IrLiKCl6 (space group P312, no. 149)
functional: MACE-MPA-0 (machine-learned potential)
B0: 13 GPa